formula, symmetry, system, method, calculated minimum direct band gap [eV]
trigonal Sc2Ge2Te5, P-3m1, -1% biaxial strain in the (11-20) plane, DFT (LDA), 0.719
trigonal InAl2N3 (indium aluminum nitride), P3m1, +2% uniaxial strain along [11-20], DFT (LDA), 1.222
orthorhombic RbYOTe, Pmm2, -1.5% biaxial strain in the (001) plane, LAK, 0.250
MgZn2S3, P3m1, +3% biaxial strain in the (0001) plane, PBE0, 4.115